Within r²SCAN, SnMgSi₂N₄ (Cm, No. 8) is found to have a mean bond length at the Si site for 4-fold coordination of 1.746 angstrom.
Within LDA, SiGeN₂O (Cm, No. 8) (superlattice with 2/2 periodicity) is found to have a mean bond length at the Si site for 4-fold coordination of 1.707 angstrom and a mean bond length at the Ge site for 4-fold coordination of 1.808 angstrom.
Within LDA, Na₄SiGeO₆ (Cm, No. 8) (superlattice with 2/2 periodicity) is found to have a mean bond length at the Si site for 4-fold coordination of 1.646 angstrom and a mean bond length at the Ge site for 4-fold coordination of 1.758 angstrom.